{"compound": "strontium orthosilicate (Sr2SiO4)", "space_group": "I4/mmm, No. 139", "method": "WC", "theoretical band gap [eV]": 4.19}